HSE06-D3//r2SCAN+rVV10 predicts that SiH2(NHtBu)2 adsorbed on bare β-Si3N4(0001) (molecularly adsorbed at 0.67 per nm²) (remark: not checked against measurements; partly dissociated, with a bond stretched by over 18%; the surface is metastable, as it has a lower form; at best metastable, as a reacted form is lower in r2SCAN+rVV10) has an adsorption energy (negative if bound) of -6.07 eV.
r2SCAN+rVV10//rev-vdW-DF2 gives H<sub>2</sub>O<sub>2</sub> adsorbed on the Mo(110) surface precovered with 12.5 × 10^14 CO/cm² (A = 1.12 nm²) (remark: the same calculation in rev-vdW-DF2 missed its lab check on clean surfaces) an adsorption energy (negative if bound) of -1.06 eV.
optB88-vdW//rev-vdW-DF2 gives Ir(acac)(CO)<sub>2</sub> on Ir(211) at a precoverage of 4.4 Al per nm² (1.82 nm² cell, acac: acetylacetonate) (remark: the same calculation in rev-vdW-DF2 missed its lab check on clean surfaces; an adsorbed state may be short-lived) an adsorption energy (negative if bound) of -3.98 eV and a change in adsorption energy from the clean surface (positive if weaker) of 0.27 eV.
rev-vdW-DF2//r2SCAN+rVV10 gives EtOH adsorbed on fluorinated monoclinic ZrO2(001), with 7.5 bridging F per nm² (molecularly adsorbed at 0.93 per nm²) (remark: not checked against measurements) an adsorption energy (negative if bound) of -1.31 eV.
ωB97M-V//r2SCAN+rVV10 gives Cl<sub>2</sub> on the monoclinic HfO<sub>2</sub>(-111) facet, hydroxylated with 2.3 terminal and 2.3 bridging OH per nm² and carrying 2.3 H<sub>2</sub>O per nm² (molecularly adsorbed at 0.76 per nm²) (remark: not checked against measurements) an adsorption energy (negative if bound) of -0.46 eV.
rev-vdW-DF2 gives Si<sub>2</sub>Cl<sub>6</sub> adsorbed on the bare (100) facet of Cu (molecularly adsorbed at 0.99 per nm²) (remark: the same calculation in r2SCAN+rVV10 missed its lab check; at best metastable, as a reacted form is lower in r2SCAN+rVV10) an adsorption energy (negative if bound) of -0.55 eV.
r2SCAN+rVV10//rev-vdW-DF2 predicts that Co(CO)4 adsorbed on Co/Si-terminated CoSi(100) precovered with 3.4 CO per nm² (1.17 nm² cell) (remark: the same calculation in rev-vdW-DF2 missed its lab check on clean surfaces; it may split as it lands; the slab's lower magnetic state isn't used) has an adsorption energy (negative if bound) of -2.94 eV.
HSE06-D3//r2SCAN+rVV10 gives MoCl<sub>5</sub>(ads) on surface-fluorinated wurtzite-structure ZnO(10-10) with 11.9 F per 100 Å² (molecularly adsorbed at 0.75 per nm²) (remark: not checked against measurements; partly dissociated, with a bond stretched by over 18%; the surface is metastable, as it has a lower form; at best metastable, as a reacted form is lower in r2SCAN+rVV10; a bond of the surface opens) an adsorption energy (negative if bound) of -2.31 eV.